DFT results

Calculations on an O atom (bonded to 2 In, 1 Ga and 1 Zn; 3.77 Å from the defect) at an O vacancy (charge +2; the missing O was bonded to 2 In, 1 Ga and 1 Zn; nearest metals In at 2.3 Å, Zn at 2.4 Å, In at 2.5 Å, Ga at 2.8 Å and Zn at 3.3 Å) in InGaZnO4 with an amorphous structure with r2SCAN meta-GGA (remark: not checked against measurements; a learned potential made the glass; without the cell's charged background, about 0.2 eV higher per unit of positive charge; with the core hole its sign may differ) yield an initial-state chemical shift of the O 1s binding energy from its mean in the defect-free film of 0.81 eV and an initial-state chemical shift of the O 1s XPS binding energy from the same atom's defect-free value of 0.19 eV.